First-principles data

According to PBE+D3(BJ), monoclinic ZrSnAs₂I₂ in P2/m, monoclinic (+1% isotropic strain within the (100) plane) has a longest distance from Zr to its first shell of neighbours of 2.905 Å and a strain normal to the (100) plane of -1.306 %. According to DFT-PBEsol, ZrTi<sub>7</sub>N<sub>8</sub> in C2/m ((001) biaxial strain, ε = -1%) has a longest distance from Zr to its first shell of neighbours of 2.180 Å and a strain normal to the (001) plane of 0.730 %. According to DFT-PBEsol, CuZr in Cm ((010) biaxial strain, ε = +1.5%) has a longest distance from Zr to its first shell of neighbours of 3.318 Å and a strain normal to the (010) plane of -1.472 %. According to DFT-PBEsol, Pb2ZrTiO6 in Pmm2 (-1.5% uniaxial strain along [100]) has a longest distance from Zr to its first shell of neighbours of 2.370 Å and a mean transverse strain of 0.678 %. At the DFT-PBE level, Ba4HfZrTi2O12 in Amm2 (-2% biaxial strain in the (100) plane) shows a longest distance from Zr to its first shell of neighbours of 2.163 Å and a strain normal to the (100) plane of 1.284 %. According to DFT-PBE, HfZrSi2 in P21/m (+1% biaxial strain in the (001) plane) has a longest distance from Zr to its first shell of neighbours of 2.910 Å and a strain normal to the (001) plane of -0.789 %. According to DFT-PBEsol, CaZrCo<sub>4</sub>Si<sub>4</sub> in C2/m (-0.75% axial strain in the [010] direction) has a longest distance from Zr to its first shell of neighbours of 3.068 Å and a mean transverse strain of 0.223 %. According to DFT-PBEsol, SrZrSi<sub>2</sub> in Amm2 ((001) biaxial strain, ε = +0.5%) has a longest distance from Zr to its first shell of neighbours of 2.828 Å and a strain normal to the (001) plane of -0.729 %. At the DFT-PBEsol level, HfZr<sub>2</sub>TiO<sub>8</sub> in C222 shows a longest distance from Zr to its first shell of neighbours of 2.164 Å. At the DFT-PBEsol level, ZrTaTi<sub>2</sub>Si<sub>4</sub> in Pmmm ((100) biaxial strain, ε = -1.2%) shows a longest distance from Zr to its first shell of neighbours of 2.913 Å and a strain normal to the (100) plane of 1.194 %. At the DFT-PBEsol level, ZrO<sub>2</sub> in Pca2<sub>1</sub> ((001) biaxial strain, ε = -3%) shows a longest distance from Zr to its first shell of neighbours of 2.209 Å and a strain normal to the (001) plane of 2.200 %. According to DFT-PBEsol, Hf2ZrNbO8 in Amm2 has a longest distance from Zr to its first shell of neighbours of 2.347 Å.